Calculated properties

FeCo2CSn (P4/mmm) | DFT-r2SCAN | calculated band gap 0.00 eV
Ta2WCo (Fm-3m) | DFT (LDA) | calculated band gap 0.00 eV
trigonal lanthanum yttrium oxide (LaYO₃) (P3̄m1, trigonal), periodic 2/2 multilayer | DFT-PBEsol | calculated band gap 3.61 eV
lead mercury telluride (PbHgTe₂), isolated sheet, two monolayers in the same orientation, tellurium above mercury | DFT-HSE06 (remark: doubtful: the k-mesh, or the interpolation on it, may be too coarse) | calculated band gap 0.72 eV
ScSbSe₂Te, isolated sheet | DFT-r2SCAN | calculated band gap 0.83 eV
GaTe, sheet, two layers, turned 180°, Te over a hollow | PBE+D3(BJ) | calculated band gap 0.86 eV
cubic Nb (Im3̄m, cubic) | DFT-PBE | calculated band gap 0.00 eV; vs expt.: band gap = 0 eV (a metal, no gap)
trigonal Zr₄C₂SeS (P3̄m1, trigonal), periodic 2/2 multilayer | DFT-PBEsol | calculated band gap 0.00 eV